DFT results

an isolated pair of neutral Mo and La atoms, lowest electronic state found, head-on collision, by centre-of-mass energy; scalar-relativistic PBE0 (remark: not checked against measurements); r_min at 1000 eV: 0.711 angstrom; r_min at 3000 eV: 0.513 angstrom
a-WO₃ with 4.1 OH/nm² (W native oxide model), reaction O-H* + Ru(tmm)(CO)3 → O-Ru(CO)3(tmm·H)* (Ru(tmm)(CO)3 = tricarbonyl(trimethylenemethane)ruthenium) at a full inhibitor layer of butylphosphonic acid (bound by BuPO3H2 + OH* → PC4H10O3* + H2O; 1.4 per nm²), less one molecule per cell,, lateral cell area: 1.46 nm²; HSE06-D3(BJ)//r2SCAN+rVV10 (remark: not checked against measurements; one patch of a glass that a learned potential made); energy of the adsorbed products relative to the separated reactants: -1.40 eV
α-quartz silica, Al–H defect pair (Al(Si)–Hᵢ), charge +1, spin 1/2, about C1 symmetry, nucleus: Si with 4 O at 1.60 to 1.61 Å, 3.66 Å from the atom with the most spin; PBEsol on HSE06 geometries (remark: HSE06, which gave the structure, may spread the hole too far); N↑ − N↓ in the atom's Voronoi cell: -0.002 electrons
the reaction Ti(N(CH3)2)2Cl2(g) + 11/3 [Al(CH3)2Cl]2(g) + 9/2 H2(g) → Al3Ti(s) + 11/3 Al(CH3)Cl2(g) + 2/3 AlCl3(g) + 2 CH3NCH2(g) + 11 CH4(g); RPBE//rev-vdW-DF2 (remark: this method missed its lab check, putting depositions too far uphill); reaction energy without zero-point or thermal corrections: -1.51 eV; free energy change of the reaction at 200 °C, 1 bar of each gas: -6.16 eV; free energy change of the reaction at 300 °C, 1 bar of each gas: -7.18 eV; free energy change of the reaction at 400 °C, 1 bar of each gas: -8.16 eV
parallel-stacked bilayer GaS switched from AbbA BccB to AbbA CaaC by interlayer sliding, stacking written from the bottom layer up, anion sites capitalized; r2SCAN+rVV10 (remark: not checked against measurements); change in the electrostatic potential discontinuity, top-side minus bottom-side vacuum: 20.5 mV; switchable 2D sheet polarization (half the size of the change in dipole per area normal to the plane): 0.091 pC/m; interlayer binding energy E_b: 15.27 meV Å⁻²; sliding energy barrier: 13.23 meV per unit cell; sliding energy barrier per unit area: 1.194 meV Å⁻²; 2D elastic coefficient C11 for an individual layer: 97.3 N/m
single gas-phase pair of neutral Li and Cr atoms, lowest state found, E(AB) − E(A) − E(B); scalar-relativistic Hartree-Fock (remark: not checked against measurements); pair potential V(r) at r = 2.2 Å: 0.477 eV
the aqueous cleavage of the Si-F bond of Si(SiH3)3-F (a cluster model of silicon after a halogen's etch) by OH⁻, no further explicit waters, etchant at 1 mol/L, associative path; LC-ωPBE-D3(BJ)/SMD//B3LYP-D4 (remark: this method missed its lab check; with so few waters the separated reactants lie too high, so the etchant seems too reactive); overall free-energy barrier ΔG‡ (25 °C, largest climb from the reactants or any earlier minimum): 25.1 kJ mol⁻¹; log10 of the Eyring rate constant per bond (s⁻¹) at 25 °C and 1 M etchant: 8.4
abstraction AlH(CH₃)₂(g) + NH₂(g) → AlH(CH₂)(CH₃)(g) + NH₃(g); ωB97X-D3(BJ); C–H interatomic distance for the bond that reacts in the first reactant: 1.11 angstrom; Mayer bond order (MBO) of the reactive C–H bond in the first reactant: 0.93; Al Hirshfeld charge (first reactant): 0.55 e; Hirshfeld charge q(C) at the first reactant's reaction site: -0.32 e
single gas-phase pair of neutral Ar and La atoms, lowest electronic state found, unrestricted calculation; scalar-relativistic CCSD(T) (remark: unlike r2SCAN's); excess of α over β electrons at an interatomic distance of 1.2 Å: 3; excess of α over β electrons at an interatomic distance of 3 Å: 1; excess of α over β electrons at an interatomic distance of 3.25 Å: 1; excess of α over β electrons at an interatomic distance of 3.5 Å: 1
bilayer SnS₂ in antiparallel alignment as it slides from the AbC AcB to the AbC BaC configuration, under +4% biaxial strain, stacking listed bottom to top, anions in uppercase; LDA (remark: not checked against measurements; the LDA lacks long-range dispersion); interlayer binding energy E_b: 12.24 meV Å⁻²
gas-phase GeF₂(OH)₂ fragmentation yielding GeF₂(OH) and OH; B2GP-PLYP-D3(BJ)//ωB97X-D3(BJ) (remark: not checked against measurements); BDE at 0 K: 4.45 eV
CH₂CHC adsorbed on the Al-terminated θ-CuAl₂(001) surface; rev-vdW-DF2 (remark: this method missed its lab check); ΔE_f [CH₄(g)/H₂(g) reference]: 3.03 eV
C14 Laves phase ZrRu₂, r²SCAN geometry; r2SCAN + SOC + Boltzmann transport with a constant mean free path (remark: not checked against measurements); orbital magnetoresistance with the field perpendicular to the current (three-axis average, field × mean free path = 100 T nm): 3.0 %; orbital magnetoresistance with the field perpendicular to the current (three-axis average, field × mean free path = 1000 T nm): 68 %; orbital magnetoresistance with field parallel to current (average of three axes, B times mean free path = 100 T nm): 1.4 %; orbital magnetoresistance with field parallel to current (average of three axes, B times mean free path = 1000 T nm): 20 %
amorphous Al₂O₃ with 7.2 OH/nm², reaction [C2H5O]* + Ru(EtCp)2 → EtCp* + [C2H5O]Ru(EtCp) (Ru(EtCp)2 = bis(ethylcyclopentadienyl)ruthenium) at a full inhibitor layer of ethanol (bound by EtOH + OH* → C2H5O* + H2O; 5.4 per nm²), cell footprint 1.11 nm², gas pressure set to 10 Pa; transition-state theory on optB88-vdW//r2SCAN+rVV10 (remark: not checked against measurements; from a constrained structure, not a true saddle; one patch of a glass that a learned potential made; the slab has a lower form; with estimated vibrations); log10 of the first-order rate constant for reaction of the adsorbed species, in s⁻¹, at 250 °C: -33.1
gaseous Rh(MeCp)(C2H4), name: (ethylene)(methylcyclopentadienyl)rhodium; PBE0-D3(BJ)//ωB97X-D3(BJ) (remark: not checked against measurements); first vertical ionization energy: 6.73 eV; adiabatic ionization energy: 6.44 eV; vertical electron affinity (VEA): 0.52 eV; EA_adiab: 0.92 eV; vertical detachment energy (VDE) of the anion: 1.30 eV
second intermediate in the aqueous cleavage of the Si-F bond of Si(OSiH3)(OH)2-F (a cluster model of fluorinated SiO2) by water, 3 further explicit waters, in pure water, associative path; at this point: adduct; ωB97M-V/SMD//B3LYP-D4; Wiberg bond index of the Si–F bond to the leaving group: 0.47; intrinsic atomic orbital (IAO) charge on the Si center: 1.91 e; IAO atomic charge on the departing F atom: -0.65 e
reaction cyclo[CH2CH2CH2CH2CH2CH]* → cyclo[CH2CH2CH2CH2CHCH]* + H* on Mo/N-terminated β-Mo2N(001); harmonic transition-state theory on RPBE//rev-vdW-DF2; decadic logarithm of the forward rate coefficient in s⁻¹ at 200 °C: 8.8; decadic logarithm of the forward rate coefficient in s⁻¹ at 300 °C: 9.7; decadic logarithm of the forward rate coefficient in s⁻¹ at 400 °C: 10.3; log₁₀(k_−1/s⁻¹), reverse step, per site with θ = 1 for each reacting adsorbate, T = 300 °C: 11.0
bond-breaking step that turns adsorbed SiClI₃ into adsorbed SiClI₂ plus iodine adatom on Co/Si-terminated CoSi(100); rev-vdW-DF2 (remark: not checked against measurements; an adsorbate has partly split); reaction energy relative to isolated adsorbed species, without coadsorbate interactions: -0.57 eV
gas-phase reaction HCN → CN + H; r2SCAN+rVV10//PBE0-D3(BJ); ΔH_rxn at 298 K: 519.9 kJ mol⁻¹
Al(110) + 13.3 Cl/nm² (adsorbed on the bare surface), lateral cell area of 0.90 nm²; r2SCAN+rVV10 (remark: a rebuilt layer, which a real surface needn't reach; this method missed its lab check on level shifts); vacuum level relative to the Fermi level: 5.61 eV; ΔΦ relative to the unmodified surface: 1.44 eV
In-Ga-Zn oxide (amorphous, 2:2:1 metal atomic ratio), O atom (bonded to 1 In, 2 Ga and 1 Zn; 2.32 Å from the defect) at interstitial H (charge -1; as H on metal; nearest metals Ga at 1.6 Å, In at 1.9 Å, Ga at 2.7 Å, Zn at 3.1 Å and Ga at 3.2 Å); LAK on r2SCAN geometries (remark: such values missed their lab check; a learned potential made the glass; usually not the lowest form at this charge); ¹⁷O quadrupolar coupling constant C_Q: -2.57 MHz
(2×1)-reconstructed Si(100) surface with one Si–NH₂ and one Si–H per dimer, all Si–NH₂ on the same side of the row, Al atom (bonded to 2 C and Cl, and to N of the surface) of intact adsorbed AlMe2Cl, surface coverage 0.85 nm⁻²; PBEsol ΔSCF on r2SCAN+rVV10 geometries (remark: not checked against measurements); ΔE_B(Al 2p3/2) relative to gaseous Me2AlCl (reference Al bound to 2 C and Cl): -3.15 eV
gas-phase DEA reaction CoF(CO)₂ + e⁻ → Co(CO)₂⁻ + F; PBE0-D3(BJ)//ωB97X-D3(BJ) (remark: not checked against measurements; a ground state's spin is unsure); 0 K thermochemical threshold energy: 3.72 eV
ZB GaN containing 4.17% scandium (cation basis), fully relaxed Ga₄₆Sc₂N₄₈ supercell, one special quasi-random structure; HSE06 on r2SCAN+rVV10 geometries (remark: this method missed its lab check); calculated electronic band gap (counting any defect levels): 3.17 eV